We ran ωB97X-D3(BJ) on gaseous Ti(tBu)(OMe)3⁻ (doublet, anion of: (tert-butyl)trimethoxotitanium) and found that its lowest Hirshfeld spin population on one methoxo ligand is 0.01 and its highest Hirshfeld spin population on one methoxo ligand is 0.04.